Calculated properties

1. a 2-atom Cu cluster on TiN(111), with a full layer of O in the places of the next N, lowest form found, unreacted with the surface: r2SCAN+rVV10 (remark: this method missed its lab check; an idealized termination) Eb = [n E_adatom/slab − E_cluster/slab − (n − 1) E_slab]/n 0.01 eV, energy to remove one atom from the cluster as an isolated adatom 0.02 eV, formation energy per metal atom (reference: bulk metal) 2.13 eV, average binding energy per atom of the supported cluster, free-atom reference (positive = bound) 2.01 eV
2. amorphous mixed oxide of indium, gallium and zinc in the atomic proportions 3:2:1, O atom (bonded to 2 In and 1 Ga; 2.04 Å from the defect) at interstitial H (charge -1; as a hydroxyl; nearest metals Ga at 2.4 Å, In at 2.8 Å, In at 2.9 Å, In at 3.1 Å and Ga at 3.1 Å): LAK on r2SCAN geometries (remark: such values missed their lab check; a learned potential made the glass; metals trap two of the electrons, and in HSE06 such forms are almost never as stable as charge +1; includes a lasting rearrangement of the glass) ¹⁷O NMR quadrupolar coupling parameter C_Q 4.70 MHz
3. Ge (germanium) (Fd-3m), Ge recoil, bonded to 4 Ge, 144-atom cell at 0 K, kicked along [0.69 1 -0.38], 54° from pointing at a bonded neighbour, on a line that passes 1.3 Å from the Ge atom 4.5 Å ahead: r2SCAN molecular dynamics highest kinetic energy reached by any atom except the primary knock-on atom after a recoil of 6.91 eV 2.1 eV, highest kinetic energy reached by any atom except the primary knock-on atom after a recoil of 8.29 eV 2.3 eV, highest kinetic energy reached by any atom except the primary knock-on atom after a recoil of 9.95 eV 2.3 eV, highest kinetic energy reached by any atom except the primary knock-on atom after a recoil of 11.9 eV 1.1 eV, highest kinetic energy reached by any atom except the primary knock-on atom after a recoil of 14.3 eV 1.5 eV, highest kinetic energy reached by any atom except the primary knock-on atom after a recoil of 17.2 eV 1.3 eV
4. hydrogen adatom on silicon-precovered molybdenum (110) (14.3 × 10¹⁴ Si atoms/cm²), 1.75 nm² cell: RPBE//rev-vdW-DF2 (remark: the same calculation in rev-vdW-DF2 missed its lab check on clean surfaces; the surface itself rearranges) formation energy relative to H2(g) -0.33 eV
5. α-cristobalite SiO2(101) with 4.9 Q³ silanols/nm², C atom (in C4H12NSi; bonded to 3 H and Si; one of 2 alike) of the adsorbed product of the step O-H* + SiMe2(NMe2)2 → O-SiMe2(NMe2)* + HNMe2, coverage 0.61 per nm²: r2SCAN on r2SCAN+rVV10 geometries (remark: the product may have lower forms) ground-state partial charge on C from Bader analysis -0.79 e, final-state Bader charge of C, including the core-hole charge -1.42 e, gain in QTAIM electron population of the adsorbate due to the core hole (exaggerates the charge transfer) 0.08
6. RuH2(PF3)4 on the (0001) surface of ruthenium: detailed balance with unit sticking on r2SCAN+rVV10//rev-vdW-DF2 (remark: the same calculation in rev-vdW-DF2 missed its lab check on binding energies; an adsorbed state has a lower form, perhaps behind a barrier; some starts fell apart, so it may be short-lived) log10 of the desorption rate constant in s⁻¹ at 200 °C 7.3, log10 of the desorption rate constant in s⁻¹ at 300 °C 9.1, log10 of the desorption rate constant in s⁻¹ at 400 °C 10.4
7. [Zn(S2O3)(H2O)5] (solvent: water), octahedral, singlet, ligand bound by 1 S; ligand, in any protonation state: thiosulfate: B3LYP-D4/C-PCM with no outer waters distance from the most positive H to its bonded O atom 0.971 angstrom, zero-point energy 361.2 kJ/mol, co-ordination number of the zinc centre 6
8. gaseous RuH(PF3)4, name: hydridotetrakis(trifluorophosphine)ruthenium: ωB97X-D3(BJ) lowest Hirshfeld spin population on one trifluorophosphine ligand 0.07, highest Hirshfeld spin population on one trifluorophosphine ligand 0.12
9. gas-phase reaction Pt(dmap)2 → Pt(dmap) + dmap, dmap: 1-dimethylamino-2-propoxo: PBE0-D3(BJ) (remark: not checked against measurements) enthalpy of bond dissociation at 298 K 494.3 kJ/mol, ΔS of reaction at T = 298 K and p = 1 bar 257 J/(mol K)
10. OH-terminated amorphous Al2O3 (7.2 OH nm⁻²), reaction O-H* + MoCl5 → O-MoCl4* + HCl at a full inhibitor layer of CF3COOH (bound by CF3COOH + OH* → C2O2F3* + H2O; 3.6 per nm²), 1.11 nm² cell: r2SCAN+rVV10 (remark: not checked against measurements; one patch of a glass that a learned potential made; the slab has a lower form) transition-state energy referenced to the reactants at infinite separation 1.20 eV, Ea from the adsorbed state 2.06 eV, inhibitor-induced shift in transition-state energy (inhibited minus uninhibited surface, each at its best site) 2.51 eV, energy change of reaction from isolated reactants to adsorbed products 0.19 eV, ΔE_rxn (separated reactants → separated products) 0.35 eV
11. a-Ga-Zn-O (cation ratio Ga:Zn = 1:2), Ga atom (bonded to 4 O; 3.46 Å from the defect) at an O vacancy (charge 0; the missing O was bonded to 1 Ga and 2 Zn; nearest metals Zn at 1.4 Å, Ga at 1.5 Å, Zn at 2.2 Å, Ga at 3.2 Å and Ga at 3.5 Å): r2SCAN (remark: not checked against measurements; a learned potential made the glass; with the core hole its sign may differ) Ga 1s XPS binding energy shift (initial-state approximation) referenced to the mean of all Ga sites in the defect-free film -0.02 eV, initial-state ΔBE(Ga 1s) vs. the same atom without the defect -0.07 eV
12. wurtzite gallium nitride (P6_3mc), Nb atom occupying a Ga lattice site, charge +2: PBEsol (remark: from a small supercell, whose images affect the defect strongly) separation between the niobium atom and each of its 4 nearest nitrogen atoms 1.95 angstrom, k_stretch(Nb–N) for the 4 nearest N atoms 16.3 eV/Å²
13. δ-Ni2Si(100) slab in which one Ni atom 3.8 Å below the Ni-terminated surface is replaced by Al, axes b < a < c, Al relaxes off the site: RPBE on rescaled rev-vdW-DF2 geometries (remark: the same calculation in rev-vdW-DF2 missed its lab check on pure metals; the clean slab may be magnetic; a host atom moved far off its site) E_sub (Al from Al(s), Ni to FM Ni(s)) 0.76 eV
14. CaSi2 (calcium disilicide) (R-3m), 0.2 at.% excess Ca: PBEsol + transition-state theory with r2SCAN vibrations (remark: the same calculation in r2SCAN missed its lab check on diffusion in compounds; a lower path may exist; may not be converged with the cell's size) local Arrhenius slope −kB ∂ln D/∂(1/T) at 300 °C for net-transport, non-tracer D of Ca along c 4.11 eV, lg D of Ca parallel to c at 100 °C, mass-transport diffusivity rather than tracer diffusivity, D in cm² s⁻¹ -56.6, lg D of Ca parallel to c at 300 °C, mass-transport diffusivity rather than tracer diffusivity, D in cm² s⁻¹ -37.0, lg D of Ca parallel to c at 400 °C, mass-transport diffusivity rather than tracer diffusivity, D in cm² s⁻¹ -31.7
15. unsupported (001) nanosheet comprising 6 cationic layers of orthorhombic Pca21-HfO2, polar axis c, with 1 × (O replaced by 2 Cl) on each face per 26 Å² cell, faces named by its polarization as cut: LDA on r2SCAN+rVV10 geometries (remark: not checked against measurements; the film left that phase as it relaxed, and what it became depends on the search) surface excess energy per unit area, averaged over the top and bottom surfaces and referenced to the crystal and free HCl and H2O at 0 K 1.093 J/m2, total energy referenced to the monoclinic (P21/c) bulk crystal and isolated HCl and H2O at T = 0 K 346.6 meV per cation, ΔE_vac (P+ surface minus P− surface) -0.08 eV
16. gas-phase reaction ZnCl(OEt) → Zn(OEt) + Cl: CCSD(T)//PBE0-D3(BJ) enthalpy of bond dissociation at 298 K 439.8 kJ/mol
17. Al(CH3CH(CH2)CH3)2Cp/Al3Sc(111) (Al/Sc termination): r2SCAN+rVV10//rev-vdW-DF2 (remark: the same calculation in rev-vdW-DF2 missed its lab check) formation energy E_f with respect to Al(CH3CH(CH2)CH3)2Cp(g) -1.59 eV, formation energy relative to Al(s), CH4(g) and H2(g) 10.67 eV
18. AlCu (C2/m), randomly located copper vacancy defects (V_Cu), 6.0 per 100 lattice sites, or 12% of the Cu sites: r2SCAN on PBEsol geometries rough proportion of the projected density of states (PDOS) at the Fermi energy due to aluminum 30 %, rough proportion of the projected density of states (PDOS) at the Fermi energy due to copper 70 %
19. two-quintuple-layer α-In2Se3 slab with stacking sequence AbBcA-BaCcB and both tetrahedral sides turned away from the van der Waals gap, sites lettered from the bottom, anions in capitals, in an applied vertical field D/ε0, positive upward, atoms held fixed, steps are vacuum above minus below, without the applied field's own drop: HSE06 on r2SCAN+rVV10 geometries (remark: not checked against measurements) electrostatic potential jump at a displacement field of -2 V/nm -3341.0 mV, electrostatic potential jump at a displacement field of 0 V/nm 13.2 mV, electrostatic potential jump at a displacement field of 2 V/nm 3367.6 mV
20. 0.25 ML O(fcc)/Ir(111)-(2×2), C atom (bonded to 2 H and 2 C; one of 2 alike) of intact adsorbed (1,3-cyclohexadiene)(methylcyclopentadienyl)iridium, coverage 0.98 per nm²: r2SCAN+rVV10 C-H bond distance 1.10 angstrom, shortest C-C bond distance 1.51 angstrom, maximum C–C bond length 1.53 angstrom, height z (z = 0 at the top heavy atom of the adsorbate-free surface) 2.5 angstrom
21. O at the symmetric [1-210] tilt grain boundary with (10-12) boundary plane in hcp Ti, one solute atom per 0.81 nm²: PBEsol (remark: only its sign in r2SCAN was checked against measurements; the host has moments that may be an artifact) Rice-Wang embrittlement energy per solute atom, signed negative for embrittlers and positive for cohesion enhancers, solute at its lowest-energy site on either fracture surface -0.07 eV
22. [Sr(C6H4O2)(H2O)6] (solvent: water), distorted dodecahedral, singlet, ligand bound by 2 phenolic O; ligand, in any protonation state: catecholate: ωB97M-V/SMD//B3LYP-D4 with no outer waters energy of the highest occupied molecular orbital -7.061 eV, ε_LUMO (orbital may be diffuse) 0.414 eV, Gibbs energy of solvation in a continuum solvent -236.9 kJ/mol, dipole moment 22.47 D
23. Re (rhenium) (P6_3/mmc), Cu diffusion via vacancies, on Re's site, paired with a vacancy of Re: RPBE on r2SCAN geometries (remark: the same calculation in r2SCAN missed its lab check on differences between solutes) Q with thermal equilibrium vacancies 4.70 eV, Q at fixed vacancy concentration 1.57 eV
24. overlayer of SiH on Si-terminated HfSi(210) (b < c < a setting), 1.07 nm² cell: rev-vdW-DF2 work function at an adsorbate density of 9.4 nm⁻² 4.63 eV, adsorbate Bader charge, averaged over the adlayer, at 9.4 adsorbates/nm² -0.24 e, work function at an adsorbate density of 11.2 nm⁻² 4.68 eV, adsorbate Bader charge, averaged over the adlayer, at 11.2 adsorbates/nm² -0.24 e, work function at an adsorbate density of 13.1 nm⁻² 4.42 eV, adsorbate Bader charge, averaged over the adlayer, at 13.1 adsorbates/nm² -0.22 e
25. AlSb (aluminum antimonide) (F-43m), Lomer dislocation, Burgers vector 1/2⟨110⟩, line along ⟨110⟩, glide plane (001), core structure: 5/7 ring, dipole array with cores 22 Å apart: r2SCAN (remark: not checked against measurements; the crystal between the cell's cores is strongly sheared) min. bond angle (Al core) 97 deg, widest bond angle at the aluminum core 133 deg, (ΔV/V_bulk)_min of the atomic Voronoi cells at the Al core -10.5 %, max. ΔV/V_bulk of the atomic Voronoi cells at the Al core 21.3 %
26. dipolar dissociation (DD) channel e⁻ + SF4 → F⁻ + [SF3]⁺ + e⁻ (gas phase): PBE0-D3(BJ)//ωB97X-D3(BJ) (remark: not checked against measurements) 0 K thermochemical threshold energy 9.11 eV
27. a Si dangling bond (backed by three Si) with P in place of the Si near the interface of HfO2 on Si(001), 0.7 Å into the Si from interface 2, the lower (001) face of Si against HfO2: HSE06 (remark: one site in one model; not checked against measurements) passivation reaction energy (negative if exothermic) exchanging atoms with black P and Si (Fermi level at mid-gap of Si) -1.13 eV
28. gaseous O, name: oxygen atom: ωB97M-V//ωB97X-D3(BJ) (remark: not checked against measurements) electron affinity (adiabatic) 1.47 eV
29. monolayer MoS2 + 2.9 F/nm² adsorbed, 1.40 nm² cell: HSE06//r2SCAN+rVV10 (remark: a rebuilt layer, which a real surface needn't reach) vacuum-level shift ΔE_vac from the unmodified surface, with the slab-interior potential as reference 0.14 eV
30. aqueous conversion of [In(C4H4O5)(H2O)3]⁺ (octahedral, singlet, ligand bound by 1 alcohol OH and 2 carboxyl O, protonated at coordinated alcohol O) to [In(C4H4O5)(H2O)4]⁺ (pentagonal bipyramidal, singlet, ligand bound by 1 alcohol OH and 2 carboxyl O, protonated at coordinated alcohol O), balanced by liquid water; ligand, in any protonation state: L-malate: r2SCAN-D4/SMD//B3LYP-D4 with no outer waters (remark: not checked against measurements) change in standard Gibbs free energy at 25 °C 7.1 kJ/mol
31. polar orthorhombic (Pca21) ZrO2, clamped to the polar phase's (111) plane at -3% biaxial strain, in its own lowest orientation: r2SCAN+rVV10 cell volume per cation 32.72 Å³, half the trace of the in-plane stress tensor (tensile positive) -13.2 GPa
32. amorphous Si3N4 with one added Sr atom, charge +2, Fermi level at mid-gap, mean over cells' lowest sites: DD-PBE0 on r2SCAN geometries (remark: not checked against measurements; a learned potential made the glass; the guest binds to a flaw of the glass in some cells) solution energy referenced to the isolated Sr atom -2.95 eV